Simulation summary

r2SCAN run on alpha-quartz SiO₂ (P3₂21, No. 154), C_Si–Zr_Si pair, charge 0, atom: O with 1 C at 1.36 Å and 1 Zr at 1.97 Å, 1.4 Å from the defect finished: ground-state partial charge on oxygen from Bader analysis = -1.25 e, change in O Bader charge relative to the perfect crystal = 0.37 e